Simulation summary

crystal	system	functional	remark	In 3d core-level binding energy shift relative to the In average in the defect-free film [eV]
low-density amorphous InGaZnO4 (4.75 g/cm³)	In atom (with a share of the trapped electrons; neighbours O at 2.13 and 2.42 Å; nearest metal Zn at 3.34 Å; 2.55 Å from the defect) at interstitial H (charge -1; as a hydroxyl; nearest metals Zn at 2.4 Å, In at 2.6 Å, In at 2.6 Å, In at 2.9 Å and Zn at 3.2 Å)	HSE06 ΔSCF on r2SCAN geometries	not checked against measurements; a learned potential made the glass; it may ionize in a larger cell; metals trap two of the electrons, and in HSE06 such forms are almost never as stable as charge +1; without the cell's charged background, about 0.2 eV higher per unit of positive charge	-0.66